Q: What does r²SCAN give for the (001) orthorhombic Na5InO4 surface (No. 59) (10.9 Å film)?
A: The E_vac − E_CBM is 2.91 eV.

Task: estimate the DSH result for a neutral Cu-on-Sr antisite defect in α-Sr2CuB2O6 (44-atom cell) (remark: doubtful).
Answer: theoretical widest gap in the density of states around EF 6.169 eV

Q: What does HSE06+D3 give for monoclinic BiSbSe3 (No. 8)?
A: The average volume per atom is 28.8 Å3/atom.

Q: What does r²SCAN give for orthorhombic Pt6NiZn2 (No. 69)?
A: The lattice parameter a is 3.886 Å, the lattice parameter b is 11.24 Å and the c-axis lattice parameter is 11.74 Å.

Task: estimate the r2SCAN+D3(BJ) result for a neutral vacant Ba site (site 1 of 2) in rhombohedral Ba2RuAlO6 (No. 166) (40-atom cell, from the pure elements) (remark: not the ground state; doubtful: it includes the strain energy of another functional's geometry).
Answer: formation enthalpy 9.16 eV

Task: estimate the PET-OMat-S (machine-learned potential) result for MgIn2CuAl3Ge2 (Amm2).
Answer: Hill-averaged shear modulus GH 19.64 GPa, Young's modulus E in the Hill approximation 52.79 GPa, ω_max(Γ) of the simulation cell 273.1 cm^-1, ΔH_mix relative to Mg3CuAl3Ge2 (P-62m) and In3CuAl3Ge2 (P-62m) 22.79 meV atom⁻¹, VRH Poisson's ratio 0.344 and vL (polycrystal) 3.975 km/s

Q: What does HSE12s give for a neutral vacant Ni site (next to 12 Al) in monoclinic Ni3Al8 (No. 12) (33-atom cell)?
A: The D(E) averaged from about 0.4 eV below to about 0.4 eV above EF is 0.363 states/eV per atom.

Q: What does HSE06 give for a neutral vacant Zr site in tetragonal Zr4TiN5 (No. 87) (30-atom cell, from the pure elements) (remark: doubtful: it includes the strain energy of another functional's geometry)?
A: The formation enthalpy is 2.56 eV.

Q: What does r²SCAN give for rhombohedral Co2AgCu (No. 166)?
A: The formation enthalpy is 0.31 eV per atom.

Task: estimate the HSE06 result for a substitutional Bi impurity at the Sb site in trigonal BaLaPd2Sb2 (No. 164) (1 in 8) (remark: doubtful).
Answer: D(E) averaged from about 0.4 eV below to about 0.4 eV above EF 0.297 states/eV per atom

Q: What does r²SCAN give for a substitutional I impurity at the Se site in tetragonal GdCuOSe (No. 129) (1 in 8) (remark: doubtful)?
A: The total magnetization of the cell is 56.18 μB and the maximum site-projected spin moment is 6.925 μB.

Q: What does LDA give for the (10-10) surface of rhombohedral cesium dibromoiodide (CsIBr2) (No. 166) (11.1 Å film)?
A: The E_vac − E_VBM is 6.01 eV.

Task: estimate the MS-B86bl result for the (11-20) trigonal Sr2CdO3 surface (No. 164) (10.6 Å film).
Answer: E_vac − E_VBM 3.49 eV

Task: estimate the r²SCAN result for the (010) monoclinic SrSn2Te3 surface (No. 12) (20.5 Å film).
Answer: E_vac − E_VBM 5.04 eV

Q: What does PET-OMat-S+D3(BJ) (machine-learned potential) give for a neutral Ba vacancy in Ba2MgUO6 (Fm-3m) (40-atom cell, from the pure elements)?
A: The formation enthalpy is 8.47 eV.

Q: What does GGA-PBEsol give for the (100) surface of SrCa2Cu9 (C2/m) (12.6 Å film) (remark: doubtful: the k-mesh, or the interpolation on it, may be too coarse)?
A: The D(E) averaged from about 0.2 eV below to about 0.2 eV above EF is 0.392 states/eV per atom.

Task: estimate the r²SCAN result for the (110) tetragonal MnAgAl2 surface (No. 123) (7.9 Å film).
Answer: D(E) averaged from about 0.2 eV below to about 0.2 eV above EF 0.363 states/eV per atom and maximum site-projected spin moment 3.781 μB

Q: What does SOGGA give for a neutral In-on-Rh antisite in RhIn4 (P2/m) (30-atom cell, In-rich) (remark: doubtful: it includes the strain energy of another functional's geometry)?
A: The formation enthalpy is 0.69 eV.

Task: estimate the HISS+SOC result for the (010) monoclinic La2NiAgZn surface (No. 11) (6.7 Å film) (remark: doubtful: it includes the strain energy of another functional's geometry).
Answer: surface energy per unit area 0.98 J/m2

Task: estimate the r²SCAN result for a neutral La-on-Mn antisite defect in hexagonal LaMn2Rh3 (No. 191) (36-atom cell, from the pure elements).
Answer: formation enthalpy 0.49 eV

Task: estimate the r2SCAN-L result for a substitutional Au impurity at the Co site in L21 FeCo2Ga (1 in 16).
Answer: D(E) averaged from about 0.4 eV below to about 0.4 eV above EF 0.350 states/eV per atom, spin polarization near the Fermi level 4.19 %, total magnetization of the cell 42 μB and maximum site-projected spin moment 2.859 μB

Task: estimate the r²SCAN result for a neutral vacant Mn site in hexagonal Mg2MnNi3 (No. 194) (36-atom cell, from the pure elements).
Answer: formation enthalpy 1.92 eV

Q: What does GGA-PBEsol give for the (001) monoclinic NiCu surface (No. 12) (15.4 Å film)?
A: The surface energy per unit area is 2.39 J/m2.

Q: What does HSE06 give for the (10-10) hexagonal HfPdAs surface (No. 189) (23.0 Å film)?
A: The WF is 3.95 eV.